* Pd$_6$AlSb$_2$ [P-62m]: r2SCAN imaginary part of the interband dielectric function at 0.5 eV 50, imaginary part of the interband dielectric function at 0.75 eV 45, imaginary part of the interband dielectric function at 1 eV 37, imaginary part of the interband dielectric function at 1.25 eV 23, imaginary part of the interband dielectric function at 1.5 eV 28, imaginary part of the interband dielectric function at 2 eV 26
* BaNiGa [P2$_1$3]: r2SCAN imaginary part of the interband dielectric function at 0.5 eV 32, imaginary part of the interband dielectric function at 0.75 eV 17, imaginary part of the interband dielectric function at 1 eV 12, imaginary part of the interband dielectric function at 1.25 eV 18, imaginary part of the interband dielectric function at 1.5 eV 22, imaginary part of the interband dielectric function at 2 eV 19
* Sr3Pd3Ga8 [Immm]: r2SCAN imaginary part of the interband dielectric function at 0.5 eV 47, imaginary part of the interband dielectric function at 0.75 eV 31, imaginary part of the interband dielectric function at 1 eV 27, imaginary part of the interband dielectric function at 1.25 eV 30, imaginary part of the interband dielectric function at 1.5 eV 29, imaginary part of the interband dielectric function at 2 eV 23
* LaY2Mg3Pt3 [Amm2]: r2SCAN imaginary part of the interband dielectric function at 0.5 eV 82, imaginary part of the interband dielectric function at 0.75 eV 53, imaginary part of the interband dielectric function at 1 eV 42, imaginary part of the interband dielectric function at 1.25 eV 25, imaginary part of the interband dielectric function at 1.5 eV 15, imaginary part of the interband dielectric function at 2 eV 19
* VCoIrAl [F-43m]: r2SCAN imaginary part of the interband dielectric function at 0.5 eV 23, imaginary part of the interband dielectric function at 0.75 eV 22, imaginary part of the interband dielectric function at 1 eV 32, imaginary part of the interband dielectric function at 1.25 eV 25, imaginary part of the interband dielectric function at 1.5 eV 10, imaginary part of the interband dielectric function at 2 eV 14
* Ba$_2$CaPd$_4$Sn$_3$ [P-4m2]: r2SCAN imaginary part of the interband dielectric function at 3 eV 8.2, imaginary part of the interband dielectric function at 5 eV 5.6
* SrAgGa2 [R-3m]: r2SCAN imaginary part of the interband dielectric function at 3 eV 9.4, imaginary part of the interband dielectric function at 5 eV 4.9
* Ca$_3$Cu$_2$Sb$_3$ [Cmcm]: r2SCAN imaginary part of the interband dielectric function at 3 eV 15, imaginary part of the interband dielectric function at 5 eV 7.2
* Y4SnS2 [Cmcm]: r²SCAN+rVV10 imaginary part of the interband dielectric function at 3 eV 9.0, imaginary part of the interband dielectric function at 5 eV 6.3
* SrRh3Al2 [P6/mmm]: r2SCAN imaginary part of the interband dielectric function at 0.5 eV 36, imaginary part of the interband dielectric function at 0.75 eV 40, imaginary part of the interband dielectric function at 1 eV 50, imaginary part of the interband dielectric function at 1.25 eV 29, imaginary part of the interband dielectric function at 1.5 eV 20, imaginary part of the interband dielectric function at 2 eV 10
* La$_3$Pt$_2$Ga$_9$ [Immm]: r2SCAN imaginary part of the interband dielectric function at 0.5 eV 53, imaginary part of the interband dielectric function at 0.75 eV 41, imaginary part of the interband dielectric function at 1 eV 40, imaginary part of the interband dielectric function at 1.25 eV 34, imaginary part of the interband dielectric function at 1.5 eV 29, imaginary part of the interband dielectric function at 2 eV 27
* Sc$_5$SbTe$_4$ [Immm]: r²SCAN+rVV10 imaginary part of the interband dielectric function at 3 eV 7.1, imaginary part of the interband dielectric function at 5 eV 8.3
* La$_2$PtGe [P2$_1$/m]: r2SCAN imaginary part of the interband dielectric function at 0.5 eV 35, imaginary part of the interband dielectric function at 0.75 eV 34, imaginary part of the interband dielectric function at 1 eV 30, imaginary part of the interband dielectric function at 1.25 eV 24, imaginary part of the interband dielectric function at 1.5 eV 21, imaginary part of the interband dielectric function at 2 eV 18
* La6Mg5Bi [Cmmm]: r2SCAN imaginary part of the interband dielectric function at 3 eV 11, imaginary part of the interband dielectric function at 5 eV 5.6
* Ni$_8$GaSi$_2$ [C2/m]: r2SCAN imaginary part of the interband dielectric function at 0.5 eV 72, imaginary part of the interband dielectric function at 0.75 eV 48, imaginary part of the interband dielectric function at 1 eV 36, imaginary part of the interband dielectric function at 1.25 eV 28, imaginary part of the interband dielectric function at 1.5 eV 22, imaginary part of the interband dielectric function at 2 eV 15
* Ca$_3$Cd$_2$Ga [P-3m1]: r2SCAN imaginary part of the interband dielectric function at 3 eV 6.1, imaginary part of the interband dielectric function at 5 eV 4.4
* Mo2Al8Si [C2/m]: r2SCAN imaginary part of the interband dielectric function at 3 eV 25, imaginary part of the interband dielectric function at 5 eV 15
* Pd$_3$Au$_4$Al$_4$ [Immm]: r2SCAN imaginary part of the interband dielectric function at 3 eV 12, imaginary part of the interband dielectric function at 5 eV 5.9
* La$_6$P$_2$Te$_3$S [C2/m]: r²SCAN+rVV10 imaginary part of the interband dielectric function at 3 eV 5.2, imaginary part of the interband dielectric function at 5 eV 8.3
* Mg$_3$Au$_2$ [P-3m1]: r2SCAN imaginary part of the interband dielectric function at 3 eV 7.8, imaginary part of the interband dielectric function at 5 eV 3.8
* Ti2SiSb3 [P-4m2]: r2SCAN imaginary part of the interband dielectric function at 3 eV 23, imaginary part of the interband dielectric function at 5 eV 14
* PdAuSi [F-43m]: r2SCAN imaginary part of the interband dielectric function at 3 eV 3.5, imaginary part of the interband dielectric function at 5 eV 6.8
* Mg$_2$ZrPt$_5$ [I4/mmm]: r2SCAN imaginary part of the interband dielectric function at 3 eV 21, imaginary part of the interband dielectric function at 5 eV 8.1
* Zr$_2$Cu$_2$Al [Cmmm]: r2SCAN imaginary part of the interband dielectric function at 3 eV 12, imaginary part of the interband dielectric function at 5 eV 8.2